Computed values

AMSET (on r²SCAN's bands) gives BaTmCuS₃ (barium thulium copper sulfide) [Cmcm] (light: sun, lifetime: 1, gap: HSE06, bands: semilocal) a mobility of electrons in the cell of 25.5 cm²/(V s) and a mobility of holes in the cell of 11.8 cm²/(V s).
AMSET (on r²SCAN's bands) predicts that SrZn₂N₂ (strontium zinc nitride) [P3̄m1] (light: sun, lifetime: 1, gap: HSE06, bands: semilocal) has a mobility of electrons in the cell of 846.5 cm²/(V s) and a mobility of holes in the cell of 54.7 cm²/(V s).